| crystal | system | theory | remark | min. nonbonded d(N···Cl), N in adsorbate, Cl in surface [Å] | largest N-O bond length change upon adsorption [Å] |
|---|---|---|---|---|---|
| adsorbed NO on the Si0.5Ge0.5(100)-2×1 surface with singly Cl-terminated dimers (one Cl per dimer atom) | molecular adsorbate, areal density 0.82 nm⁻² | r2SCAN+rVV10 | the gap nearly closes, so it's sensitive to the cell and method; one random arrangement of the alloy; at best metastable, as a reacted form is lower in r2SCAN+rVV10 | 3.10 | -0.002 |